{"compound": "α-cristobalite SiO2(101) with 4.9 single silanols per nm²", "system": "band of the Si-O stretch of OH bonded to Si (mixed with the bend of OH bonded to Si; motion of the slab's own bonds; the 2nd highest in wavenumber of 3 such; 3 modes per cell) at the reacting site after the step O-H* + SiPh(OMe)3 → O-SiPh(OMe)2* + MeOH, 1.6 nm² cell", "method": "r2SCAN+rVV10", "remark": "such values missed their lab check in r2SCAN+rVV10; the product may have lower forms", "harmonic vibrational frequency (intensity-weighted average) [cm^-1]": 959, "harmonic wavenumber with deuterium substituted for hydrogen [cm^-1]": 926}